Simulation summary

[DFT (r2SCAN)] RhZnF5 [No. 15], electron trapped by its own lattice distortion: trapping energy E_trap = 0.61 eV, level depth from the CBM (E_CBM − E) = 1.53 eV, strain energy of the distorted lattice = 0.92 eV, barrier height for site-to-site hopping = 0.17 eV